DFT results

Yb7Co4InGe12 (P4/m) by r²SCAN => abs. cross section per particle volume (small sphere in water, 400–700 nm) 13 μm²/μm³, abs. cross section per particle volume (small sphere in water, 700–1350 nm) 6.7 μm²/μm³
Ti3Ru4Zn (R-3m) by r²SCAN => Ti 3d contribution to N(E_F) in states per eV per Ti atom 0.48, Ru 4d contribution to N(E_F) in states per eV per Ru atom 0.52, Zn 3d contribution to N(E_F) in states per eV per Zn atom 0.041
monoclinic NaCuScCl6 (C2, #5) by r²SCAN => m*_DOS (electrons) 18 mₑ, effective density of states at the conduction band edge at 300 K 1.9e+21 per cm³, energy separation to the next conduction band of the same spin 2.58 eV, hole effective mass m_h* 5.1 mₑ, m_h* (DOS) 10 mₑ, effective valence band density of states (300 K) 8.4e+20 per cm³
rhombohedral PbMn3Br8 (R-3m, #166) by r2SCAN+U+rVV10 => average Bader volume per Pb atom 23.7 Å³, average Bader volume per Mn atom 12.7 Å³, average Bader volume per Br atom 35.7 Å³